First-principles data

Crystal & System & Method & Remark & O–Si bond length [Å] & Length of the O-C bond to the adsorbed species [Å] \\
\hline
a-SiO$_{2}$ with OH coverage of 4.1 nm⁻² & surface O atom (bonded to Si, and to C of the adsorbate; 2.3 Å below the adsorbate-free surface's top heavy atom) beside reacted CO2 (inserted into a surface Si-O bond), adsorbed at a surface density of 0.69 × 10¹⁴ per cm² & r²SCAN+rVV10 & one small patch, and a learned potential made the glass; the surface is metastable, as it has a lower form; other products may be lower & 1.67 & 1.33 \\